Within r²SCAN+rVV10, the reaction Ru(dmbd)(CO)3 → RuC9H10O3(NH2)* (in which the surface's Si-N bond parts, with what it took from the surface in brackets; Ru(dmbd)(CO)3 = tricarbonyl(2,3-dimethylbutadiene)ruthenium) at a full inhibitor layer of butanal (bound by butanal → C4H8O*; 0.9 per nm²) on non-crystalline Si3N4 with 4.3 surface NH2 and 4.3 surface NH per square nanometer (surface cell area 1.16 nm²) (remark: one patch of a glass that a learned potential made; the slab has a lower form) is found to have a Bader charge of the reacting Si atom at the transition state of 3.12 e, a Bader charge of the reacting N atom at the transition state of -1.42 e, a Bader charge of the reacting C atom at the transition state of 1.08 e and a Bader charge of the reacting O atom at the transition state of -1.40 e.

The reaction OH* + toluidine → C7H8N* + H2O (toluidine = p-toluidine) on amorphous SiO2 with 4.1×10¹⁴ OH/cm² (surface cell area 1.45 nm²) was studied in r²SCAN+rVV10 (remark: one patch of a glass that a learned potential made; the slab has a lower form), where its Bader charge of the reacting Si atom at the transition state equals 3.32 e, its Bader charge of the reacting O atom at the transition state equals -1.27 e, its Bader charge of the reacting N atom at the transition state equals -1.47 e and its Bader charge of the reacting H atom at the transition state equals 0.56 e.